DFT results

## (101) surface of α-cristobalite SiO₂ with 4.9 Q³ silanols/nm², band of the bend of CH bonded to two C and Ru (mixed with the skeletal bend at CH bonded to two C and Ru; the 6th highest in wavenumber of 6 such; 5 modes per cell) at the reacting site after the step O-H* + RuCpEt(CO)2 → O-Ru(C5H5)(CO)2* + C2H6, A_cell = 1.6 nm²
r2SCAN+rVV10 results
remark: the product may have lower forms
relative weight of the specified vibration in the band: 74 %

## β-Si₃N₄(101̄0) surface terminated with 4.5 NH₂ and 4.5 NH per nm², band of the rock of NH2 bonded to Si (the lower in wavenumber of 2 such; 2 modes per cell) at the reacting site after the step N-H* + HfCl4 → N-HfCl3* + HCl, A_cell = 1.3 nm²
r2SCAN+rVV10 results
remark: the product may have lower forms; less sure, as it couples to atoms that were held
relative weight of the specified vibration in the band: 50 %